Computed values

* InB₃Sb₂As₂ (Cm, monoclinic): r²SCAN average distance from the In site to its 4 nearest neighbors 2.686 Å